With HSE06 with spin–orbit coupling, we obtain for InAlP (In fraction 0.875)/InGaAs (In fraction 0.625) on a (001) InP substrate a conduction-band offset (In$_{0.625}$Ga$_{0.375}$As minus In$_{0.875}$Al$_{0.125}$P) of -0.544 eV, a valence-band offset (In$_{0.875}$Al$_{0.125}$P minus In$_{0.625}$Ga$_{0.375}$As) of -0.493 eV, a calculated band gap E$_{g}$ of In$_{0.875}$Al$_{0.125}$P of 1.573 eV and a calculated band gap E$_{g}$ of In$_{0.625}$Ga$_{0.375}$As of 0.536 eV. With r2SCAN+rVV10 with HSE06 band edges, we obtain for HfSe2 on ZrS2 a conduction-band offset (HfSe$_{2}$ minus ZrS$_{2}$) of 0.247 eV. Calculations on MgSe/MgSTe (Te fraction 0.4375) on a (110) InP substrate with HSE06 with spin–orbit coupling yield a conduction-band offset (MgS$_{0.5625}$Te$_{0.4375}$ minus MgSe) of 0.217 eV, a valence-band offset (MgSe minus MgS$_{0.5625}$Te$_{0.4375}$) of -0.933 eV, a calculated band gap E$_{g}$ of MgSe of 3.533 eV and a calculated band gap E$_{g}$ of MgS$_{0.5625}$Te$_{0.4375}$ of 2.817 eV. With r2SCAN+rVV10 with HSE06 band edges, we obtain for Li$_{3}$PO$_{4}$(110) (lithiophosphate structure) with a Pd(111) overlayer an electron barrier height of 5.07 eV. With r2SCAN with HSE06 band edges, we obtain for the interface between crystalline Nb$_{3}$Ag and a-HfO$_{2}$, interfacial oxygen 4.5 nm⁻² (remark: a learned potential made the glass; doubtful) a hole barrier height of 3.945 eV. With r2SCAN with HSE06 band edges, we obtain for the interface between crystalline TaTi and a-HfSiO$_{4}$, interfacial oxygen 2 nm⁻² (remark: a learned potential made the glass; doubtful) a hole barrier height of 4.58 eV. Calculations on Cu$_{2}$SiSe$_{3}$(010) (Cc) on top of NaMgF$_{3}$(001) (Pnma) with r2SCAN+rVV10 yield a separation work of 0.56 J m⁻², a shortest nearest-neighbour distance across the interface of 1.76 angstrom and an interfacial dipole shift of 1.62 eV. Calculations on P-42m AgIn5Se8(001) on Fd-3m ZnRh2O4(100) with r2SCAN+rVV10 yield a separation work of 1.49 J m⁻², a shortest nearest-neighbour distance across the interface of 2.11 angstrom and an interfacial dipole shift of 0.24 eV. With r²SCAN, we obtain for the interface between Ir$_{3}$Zn and a-ZrO$_{2}$ (remark: a learned potential made the glass) a vacuum WF of the gate electrode with the dielectric removed of 4.503 eV and a work of separation with slabs frozen at the interface geometry of 1.729 J m⁻². Calculations on Nb5Si3 on Si(001), with segregated Zr with r2SCAN with HSE06 band edges (remark: this method failed its lab check) yield an electron barrier height of 0.31 eV and a hole barrier height of 0.81 eV. Calculations on a-Ga$_{0.9}$Sc$_{0.1}$O$_{0.91}$N$_{0.39}$ on 4H-SiC with dielectric-dependent PBE0 (remark: a learned potential made the glass) yield a calculated band-gap energy of the gate insulator of 3.576 eV. Calculations on Nb$_{3}$Te(110) (Pm-3n) on top of MgO(100) (Fm-3m) with r2SCAN+rVV10 (remark: this method failed a lab check: work of separation) yield a separation work of 1.59 J m⁻². Calculations on InP/InAsP (P fraction 0.625) on a (001) AlP$_{0.375}$Sb$_{0.625}$ substrate with HSE06 with spin–orbit coupling yield a conduction-band offset (InAs$_{0.375}$P$_{0.625}$ minus InP) of -0.172 eV, a valence-band offset (InP minus InAs$_{0.375}$P$_{0.625}$) of -0.230 eV, a calculated band gap E$_{g}$ of InP of 1.355 eV and a calculated band gap E$_{g}$ of InAs$_{0.375}$P$_{0.625}$ of 0.953 eV. With r2SCAN+rVV10 with HSE06 band edges, we obtain for the 2D heterostructure MgAl$_{2}$Se$_{4}$/GaS (remark: this method failed a lab check: barrier for holes) a valence-band offset (GaS minus MgAl$_{2}$Se$_{4}$) of -1.459 eV. With r2SCAN+rVV10, we obtain for Fm-3m HoS(100) on Pnma Cr3C2(001) a separation work of 2.19 J m⁻², a shortest nearest-neighbour distance across the interface of 2.39 angstrom and a Φ(HoS) − Φ(Cr$_{3}$C$_{2}$) of -2.40 eV. With r²SCAN, we obtain for the Tm/SiGe(100) contact a specific interface energy γ$_{i}$ of -2.78 J m⁻². With r²SCAN, we obtain for the RuZn$_{3}$/O-terminated diamond(100) contact a specific interface energy γ$_{i}$ of -2.10 J m⁻². Calculations on the NbSi$_{2}$/AlN(10-10) contact with r2SCAN with HSE06 band edges (remark: this method failed its lab check) yield an electron barrier height of 2.10 eV and a hole barrier height of 3.51 eV. Calculations on W$_{5}$Si$_{3}$(110) (I4/mcm) on top of WN(0001) (P-6m2) with r2SCAN+rVV10 yield a separation work of 6.24 J m⁻², a shortest nearest-neighbour distance across the interface of 2.56 angstrom and a Φ(W$_{5}$Si$_{3}$) − Φ(WN) of -0.66 eV. With r²SCAN, we obtain for the interface between crystalline Au$_{3}$Ti and a-Al$_{2}$O$_{3}$ (remark: a learned potential made the glass) a vacuum WF of the gate electrode with the dielectric removed of 4.398 eV and a work of separation with slabs frozen at the interface geometry of 1.630 J m⁻². With HSE06 with spin–orbit coupling, we obtain for Ge/InGaP (In fraction 0.1875) on a (110) Ge substrate a valence-band offset (Ge minus In$_{0.1875}$Ga$_{0.8125}$P) of 0.929 eV, a calculated band gap E$_{g}$ of Ge of 0.716 eV and a calculated band gap E$_{g}$ of In$_{0.1875}$Ga$_{0.8125}$P of 1.915 eV. With HSE06, we obtain for a film of CuGaSe$_{2}$(101) (I-42d) on ZnSnP$_{2}$(101) (I-42d), coincidence cell 2 (remark: this method missed its lab check) a valence-band offset (CuGaSe$_{2}$ minus ZnSnP$_{2}$) of -0.11 eV and a conduction-band offset (CuGaSe$_{2}$ minus ZnSnP$_{2}$) of -0.46 eV. With r2SCAN+rVV10 with HSE06 band edges, we obtain for the YZn(111) (Pm-3m)/WSe$_{2}$(0001) (P6$_{3}$/mmc) interface (remark: this method failed a lab check: a barrier's change between two metals on one substrate) an electron barrier height of 0.38 eV and a hole barrier height of 1.04 eV. Calculations on TaN(100) (Fm-3m) on top of Ca$_{2}$Si(100) (Pnma) with r2SCAN+rVV10 yield a shortest nearest-neighbour distance across the interface of 2.35 angstrom and an interfacial dipole shift of 0.91 eV.